Computed values

- an isolated pair of neutral Y and Ba atoms, lowest electronic state found, spin-unrestricted: scalar-relativistic CCSD(T) (remark: less sure, as one determinant describes the pair poorly; unlike r2SCAN's) excess of α over β electrons at an interatomic distance of 2.2 Å 1, excess of α over β electrons at an interatomic distance of 2.4 Å 1
- Ne–Hf pair (neutral atoms, isolated), lowest electronic state found, spin-unrestricted: scalar-relativistic r²SCAN (remark: spin-contaminated, so the true ground state's may differ) excess of α over β electrons at an interatomic distance of 1.5 Å 0.00, excess of α over β electrons at an interatomic distance of 1.6 Å 0.00
- Cl–Ta pair (neutral atoms, isolated), lowest electronic state found, spin-unrestricted: scalar-relativistic ωB97M-V (remark: unlike r2SCAN's) excess of α over β electrons at an interatomic distance of 1.8 Å 2, excess of α over β electrons at an interatomic distance of 2 Å 2
- F–Ga pair (neutral atoms, isolated), lowest electronic state found, spin-unrestricted: scalar-relativistic r²SCAN excess of α over β electrons at an interatomic distance of 0.45 Å 0.00, excess of α over β electrons at an interatomic distance of 0.5 Å 0.00, excess of α over β electrons at an interatomic distance of 0.6 Å 2, excess of α over β electrons at an interatomic distance of 0.7 Å 2, excess of α over β electrons at an interatomic distance of 0.8 Å 2, excess of α over β electrons at an interatomic distance of 0.9 Å 0.00
- an isolated pair of neutral Ca and Rb atoms, lowest electronic state found, spin-unrestricted: scalar-relativistic Hartree-Fock (remark: unlike r2SCAN's) excess of α over β electrons at an interatomic distance of 0.9 Å 5, excess of α over β electrons at an interatomic distance of 1.1 Å 5, excess of α over β electrons at an interatomic distance of 1.2 Å 3
- B–Os pair (neutral atoms, isolated), lowest electronic state found, spin-unrestricted: scalar-relativistic r²SCAN excess of α over β electrons at an interatomic distance of 0.5 Å 1, excess of α over β electrons at an interatomic distance of 0.6 Å 1, excess of α over β electrons at an interatomic distance of 0.7 Å 1, excess of α over β electrons at an interatomic distance of 0.8 Å 1, excess of α over β electrons at an interatomic distance of 0.9 Å 1, excess of α over β electrons at an interatomic distance of 1 Å 1
- H–Ti pair (neutral atoms, isolated), lowest electronic state found, spin-unrestricted: scalar-relativistic CCSD(T) (remark: less sure, as one determinant describes the pair poorly; unlike r2SCAN's) excess of α over β electrons at an interatomic distance of 1.3 Å 1
- an isolated pair of neutral In and Hf atoms, lowest electronic state found, spin-unrestricted: scalar-relativistic PBE0 (remark: unlike r2SCAN's) excess of α over β electrons at an interatomic distance of 1.6 Å 1
- Lu–Pt pair (neutral atoms, isolated), lowest electronic state found, spin-unrestricted: scalar-relativistic PBE0 (remark: unlike r2SCAN's) excess of α over β electrons at an interatomic distance of 0.6 Å 3
- Lu–Bi pair (neutral atoms, isolated), lowest electronic state found, spin-unrestricted: scalar-relativistic r²SCAN excess of α over β electrons at an interatomic distance of 1 Å 2, excess of α over β electrons at an interatomic distance of 1.1 Å 2, excess of α over β electrons at an interatomic distance of 1.2 Å 2, excess of α over β electrons at an interatomic distance of 1.3 Å 2, excess of α over β electrons at an interatomic distance of 1.4 Å 2, excess of α over β electrons at an interatomic distance of 1.5 Å 0.00
- C–F pair (neutral atoms, isolated), lowest electronic state found, spin-unrestricted: scalar-relativistic PBE0 (remark: unlike r2SCAN's) excess of α over β electrons at an interatomic distance of 0.05 Å 1
- O–Mg pair (neutral atoms, isolated), lowest electronic state found, spin-unrestricted: scalar-relativistic r²SCAN excess of α over β electrons at an interatomic distance of 0.07 Å 2, excess of α over β electrons at an interatomic distance of 0.1 Å 2, excess of α over β electrons at an interatomic distance of 0.15 Å 0.00, excess of α over β electrons at an interatomic distance of 0.2 Å 0.00, excess of α over β electrons at an interatomic distance of 0.25 Å 0.00, excess of α over β electrons at an interatomic distance of 0.3 Å 0.00